Crystal & Symmetry & System & Theory & Remark & Result \\
\hline
single H trapped at an O vacancy in amorphous In–W–O with an In:W cation ratio of 14:1 & - & charge state -1, H bonded to two In atoms (1.99 and 2.00 Å), closest O 2.50 Å away from H & r2SCAN & a learned potential made the glass; this method's wavenumbers just missed their lab check & harmonic ν_max of H 1166 cm^-1; net Bader charge of H -0.51 e \\
yttrium aluminum garnet (Al5Y3O12) & - & B on the O site (B_{O}) & HSE06 & an unsure finite-size correction; the host's gap may be too narrow & (5+/3+) level relative to the valence band maximum 2.92 eV; (5+/3+) level's depth below the conduction band minimum 3.38 eV \\
NiAs-type SnIr & P6_3/mmc, no. 194 & (0001)-oriented single crystal, current direction [11-20], completely diffuse boundary scattering at the surfaces & r2SCAN + a Boltzmann size-effect model & not checked against measurements; its bulk resistivity comes from a calculation that missed its lab check & thin-film resistivity at 295 K and 5 nm thickness 18.9 μΩ-cm; thin-film resistivity at 295 K and 10 nm thickness 13.3 μΩ-cm; thin-film resistivity at 295 K and 20 nm thickness 10.4 μΩ-cm \\
α-Al2O3(0001) slab with a fluorinated surface holding 15.3 F per nm² & - & top Al atom (originally bonded to 3 O and 3 F) carrying 2 NH3, A = 1.37 nm² per surface cell & r2SCAN+rVV10 & - & Bader net atomic charge (NAC) of Al 2.61 e; overall QTAIM (Bader) charge of the ligands 0.10 e; outward shift of the Al atom 1.63 Å; bond length from the Al atom to its nearest bonded surface atom 1.70 Å; number of bonds still linking the Al atom to the surface 3 \\
gas-phase ligand exchange Ni(acac)2 + BH3 → NiH(acac) + BH2OC(CH3)(CHC(CH3)(O)) & - & acac: acetylacetonate & transition-state theory with Eckart tunneling on ωB97M-V//ωB97X-D3(BJ) & not checked against measurements; a ground state's spin is unsure & log₁₀ of the rate coefficient in cm³ molecule⁻¹ s⁻¹ at 100 °C in the high-pressure limit -18.1; log₁₀ of the rate coefficient in cm³ molecule⁻¹ s⁻¹ at 200 °C in the high-pressure limit -17.2; log₁₀ of the rate coefficient in cm³ molecule⁻¹ s⁻¹ at 300 °C in the high-pressure limit -16.5; log₁₀ of the rate coefficient in cm³ molecule⁻¹ s⁻¹ at 400 °C in the high-pressure limit -16.0 \\
clean NiSi(010) (Pnma setting, b the shortest axis) & - & Cl atom (bonded to Si of the surface) of reacted SiH2Cl2 (split into ClH2Si (on Ni and Si) and Cl (on Si)), adsorbed at an areal density of 0.89/nm² & r2SCAN on r2SCAN+rVV10 geometries & the thin slab distorts; the surface is metastable, as it has a lower form; other products may be lower & Bader effective charge of chlorine in the ground state -0.76 e; final-state Bader charge of Cl, including the core-hole charge -0.09 e; number of electrons gained by the adsorbate on core-hole formation from Bader analysis, which overestimates the charge transfer 0.47 \\
Ge-doped tetragonal ZrO2 (P42/nmc) with 6.25% of the cation sites substituted & - & Zr30Ge2O64 SQS supercell, one configuration, matched to the polar phase's (111) plane at 0% biaxial strain, own lowest-energy orientation & r2SCAN+rVV10 & - & ⟨Z*⟩ of Ge 3.88 e; ⟨Z*⟩ of Zr 5.42 e; ⟨Z*⟩ of O -2.66 e \\
the gas-phase dissociative ionization e⁻ + ReO3(OMe) → ReO3⁺ + OCH3 + 2 e⁻ & - & - & ωB97M-V//ωB97X-D3(BJ) & not checked against measurements & Eth (thermochemical, 0 K) 14.82 eV \\
WSi2 & I4/mmm, no. 139 & vacancy-mediated migration of Au, W sublattice, paired with V_W, rich limits at the elemental references or the onset of spontaneous vacancy formation, other compounds not considered & RPBE on r2SCAN geometries & the same calculation in r2SCAN missed its lab check; may not be converged with the cell's size; an upper bound; diffusion in real samples may be far faster & diffusion activation energy at the equilibrium vacancy concentration under W-rich conditions 8.82 eV; diffusion activation energy at the equilibrium vacancy concentration under Si-rich conditions 7.91 eV \\
Pca2₁ HfO2 with 6.25% La on cation sites, compensated by vacancies on 1.56% of O sites & - & (111) thin film under +2% biaxial strain, one quasirandom Hf30La2O63 supercell & r2SCAN+rVV10 & not checked against measurements & lattice parameter a 5.308 Å; b-axis lattice constant 5.088 Å; c-axis length 5.122 Å \\
AlCu (100) surface & C2/m, no. 12 & outer planes as cut: Cu/Al/Al/Cu at depths of 0.0/0.1/0.5/1.3 Å, axes: 12.1 × 4.1 × 6.9 Å & RPBE//rev-vdW-DF2 & not checked against measurements & surface energy γ 1.2 J/m^2 \\
a-SiO2 substrate with 4.1 Si-CH3 sites per square nanometre & - & reaction C-H* + RuO4 → C-(RuO4·H)*, slab cell with a surface area of 1.45 nm² & optB88-vdW//r2SCAN+rVV10 & r2SCAN+rVV10 missed its lab check on barriers; may include the release of crowding strain; one patch of a glass that a learned potential made; the slab may have a lower form & apparent barrier (transition state vs. separated reactants) 0.75 eV \\